Calculated properties

At the r²SCAN+rVV10 level, Mg2SbAsSe6 (R3) (remark: doubtful: it includes the strain energy of another functional's geometry) shows a MgSbSe3–MgAsSe3 mixing energy (R-3 endmembers as reference) of 2.246 meV/atom.